Calculated properties

tetragonal As2GeNi9 (P4/mmm, No. 123)
functional: DFT-r2SCAN
Vzz(Ge): -0.61 ×10²¹ V/m²
EFG asymmetry parameter η at the Ge site: 0.00
magnitude of CQ(Ge): 2.90 MHz
maximum germanium nuclear quadrupole resonance (NQR) frequency: 0.483 MHz
Vzz(As): 0.68 ×10²¹ V/m²
EFG asymmetry parameter η at the As site: 0.00

tetragonal BiLa4Se3 (I4/mmm, No. 139)
functional: r2SCAN+rVV10
Vzz(Bi): 4.45 ×10²¹ V/m²
EFG asymmetry parameter η at the Bi site: 0.00
magnitude of CQ(Bi): 45.4 MHz
maximum bismuth nuclear quadrupole resonance (NQR) frequency: 7.57 MHz